DFT results

DFT-PBEsol predicts that a 2D slab of ordered Bi2Te1.5S1.5 has a mixing enthalpy ΔH_mix with respect to Bi2Te3 and Bi2S3 in the same 2D structure of 43.17 meV per atom.